Formula, System, Method, Remark, Result
amorphous InGaZnO₄ (a-InGaZnO₄), "O atom (bonded to 1 In, 1 Ga and 2 Zn; 3.35 Å from the defect) at an O vacancy (charge +2; the missing O was bonded to 1 In and 2 Ga; nearest metals In at 2.1 Å, Ga at 2.6 Å, Ga at 2.7 Å, Ga at 2.8 Å and Zn at 3.0 Å)", HSE06 on r²SCAN geometries, such values missed their lab check; a learned potential made the glass; includes a lasting rearrangement of the glass, ¹⁷O quadrupolar coupling constant C_Q -3.13 MHz
amorphous In-Ga-Zn oxide (In:Ga:Zn = 3:2:1), "O atom (bonded to 2 In and 1 Ga; 3.80 Å from the defect) at interstitial H (charge -1; as a hydroxyl; nearest metals Zn at 2.5 Å, Ga at 2.5 Å, In at 2.7 Å, In at 2.8 Å and Ga at 3.0 Å)", LAK on r²SCAN geometries, "such values missed their lab check; a learned potential made the glass; metals trap two of the electrons, and in HSE06 such forms are almost never as stable as charge +1", ¹⁷O quadrupolar coupling constant C_Q 4.92 MHz
amorphous In₂O₃ (a-In₂O₃), "O atom (neighbours In at 2.08 Å (which has 5 O), In at 2.15 Å (6 O), In at 2.15 Å (6 O); 3.3 Å from the defect) at an O vacancy holding one H (charge +1; as H on metal; the missing O was bonded to 3 In; nearest metals In at 2.3 Å, In at 2.7 Å, In at 2.8 Å, In at 2.8 Å and In at 3.6 Å)", LAK on r²SCAN geometries, such values missed their lab check; a learned potential made the glass, ¹⁷O quadrupolar coupling constant C_Q 5.09 MHz; asymmetry η_Q of the quadrupole coupling tensor 0.34
amorphous indium-gallium oxide (1:2 In:Ga), "O atom (bonded to 3 Ga at 1.83 to 1.95 Å), no defects, quench #1", r2SCAN meta-GGA, such values missed their lab check; a learned potential made the glass, ¹⁷O quadrupolar coupling constant C_Q 4.33 MHz; asymmetry η_Q of the quadrupole coupling tensor 0.66
amorphous In-Ga-Zn oxide (In:Ga:Zn = 2:1:2), "O atom (bonded to 3 In and 1 Zn at 1.89 to 2.29 Å), defect-free, quenched sample 1", r²SCAN with semicore states, "such values missed their lab check; a learned potential made the glass; the sign means little, as η is near 1", ¹⁷O quadrupolar coupling constant C_Q 1.33 MHz
amorphous indium-zinc oxide (1:5 In:Zn), "O atom (bonded to 4 Zn; 3.37 Å from the defect) at an O vacancy (charge +2; the missing O was bonded to 4 Zn; nearest metals Zn at 1.9 Å, Zn at 2.0 Å, Zn at 2.1 Å, Zn at 2.5 Å and Zn at 2.9 Å)", r2SCAN meta-GGA, such values missed their lab check; a learned potential made the glass, ¹⁷O quadrupolar coupling constant C_Q 2.78 MHz; asymmetry η_Q of the quadrupole coupling tensor 0.61
amorphous In-Ga oxide (In:Ga = 3:1), "O atom (bonded to 1 In and 2 Ga; 3.00 Å from the defect) at an O vacancy holding one H (charge -1; as H on metal; the missing O was bonded to 1 In and 2 Ga; nearest metals Ga at 1.7 Å, Ga at 1.9 Å, In at 2.0 Å, In at 3.2 Å and Ga at 3.2 Å)", r2SCAN meta-GGA, "such values missed their lab check; a learned potential made the glass; it may ionize in a larger cell; metals trap two of the electrons, and in HSE06 such forms are almost never as stable as charge +1", ¹⁷O quadrupolar coupling constant C_Q 4.50 MHz; asymmetry η_Q of the quadrupole coupling tensor 0.81
amorphous In-Ga-Zn oxide (In:Ga:Zn = 3:1:1), "O atom (bonded to 3 In and 1 Ga at 1.91 to 2.62 Å), defect-free, quenched sample 1", LAK on r²SCAN geometries, such values missed their lab check; a learned potential made the glass, ¹⁷O quadrupolar coupling constant C_Q 3.60 MHz
a-InGaZnO (In:Ga:Zn = 1:1:2), "O atom (bonded to 2 In and 1 Zn; 2.84 Å from the defect) at an O vacancy (charge 0; the missing O was bonded to 2 In and 2 Zn; nearest metals Zn at 1.7 Å, In at 2.0 Å, In at 2.1 Å, Zn at 2.4 Å and In at 3.2 Å)", r2SCAN meta-GGA, such values missed their lab check; a learned potential made the glass, ¹⁷O quadrupolar coupling constant C_Q 4.03 MHz; asymmetry η_Q of the quadrupole coupling tensor 0.74
a-InGaZnO (In:Ga:Zn = 4:2:3), "O atom (bonded to 1 In and 2 Ga; 3.73 Å from the defect) at an O vacancy holding one H (charge -1; as H on metal; the missing O was bonded to 2 In and 2 Ga; nearest metals In at 1.5 Å, Zn at 1.7 Å, In at 2.3 Å, Ga at 2.8 Å and Ga at 3.7 Å)", r2SCAN meta-GGA, "such values missed their lab check; a learned potential made the glass; metals trap two of the electrons, and in HSE06 such forms are almost never as stable as charge +1; the sign means little, as η is near 1", ¹⁷O quadrupolar coupling constant C_Q 3.19 MHz; asymmetry η_Q of the quadrupole coupling tensor 0.90
amorphous In-Ga-Zn oxide (In:Ga:Zn = 2:3:1), "O atom (bonded to 2 In, 1 Ga and 1 Zn at 1.88 to 2.21 Å), defect-free, quenched sample 2", HSE06 on r²SCAN geometries, such values missed their lab check; a learned potential made the glass, ¹⁷O quadrupolar coupling constant C_Q 2.56 MHz
amorphous indium-gallium oxide (1:1 In:Ga), "O atom (bonded to 2 In and 2 Ga at 1.90 to 2.37 Å), no defects, quench #4", LAK on r²SCAN geometries, such values missed their lab check; a learned potential made the glass, ¹⁷O quadrupolar coupling constant C_Q 2.48 MHz
amorphous In-Ga-Zn oxide (In:Ga:Zn = 2:2:1), "O atom (bonded to 2 In, 1 Ga and 1 Zn at 1.96 to 2.30 Å), defect-free, quenched sample 5", LAK on r²SCAN geometries, such values missed their lab check; a learned potential made the glass, ¹⁷O quadrupolar coupling constant C_Q 1.44 MHz
amorphous In-Zn oxide (In:Zn = 1:1), "O atom (bonded to 2 In and 1 Zn; 3.07 Å from the defect) at an O vacancy (charge +2; the missing O was bonded to 4 In; nearest metals In at 1.8 Å, In at 2.3 Å, In at 2.7 Å, In at 2.7 Å and In at 3.4 Å)", HSE06 on r²SCAN geometries, such values missed their lab check; a learned potential made the glass; the structure isn't a minimum in HSE06; includes a lasting rearrangement of the glass, ¹⁷O quadrupolar coupling constant C_Q 6.14 MHz
a-InGaZnO (In:Ga:Zn = 2:1:1), "O atom (bonded to 1 In and 2 Ga; 3.38 Å from the defect) at an O vacancy (charge 0; the missing O was bonded to 1 In, 1 Ga and 2 Zn; nearest metals In at 1.5 Å, Ga at 1.8 Å, Zn at 1.8 Å, Zn at 2.8 Å and Ga at 3.7 Å)", LAK on r²SCAN geometries, "such values missed their lab check; a learned potential made the glass; the sign means little, as η is near 1", ¹⁷O quadrupolar coupling constant C_Q 4.59 MHz
amorphous indium-zinc oxide (1:2 In:Zn), "O atom (bonded to 1 In and 3 Zn; 3.88 Å from the defect) at an O vacancy holding one H (charge -1; as H on metal; the missing O was bonded to 1 In and 2 Zn; nearest metals Zn at 1.8 Å, Zn at 2.0 Å, In at 2.2 Å, In at 3.2 Å and Zn at 3.3 Å)", HSE06 on r²SCAN geometries, "such values missed their lab check; a learned potential made the glass; it may ionize in a larger cell; metals trap two of the electrons, and in HSE06 such forms are almost never as stable as charge +1", ¹⁷O quadrupolar coupling constant C_Q -1.75 MHz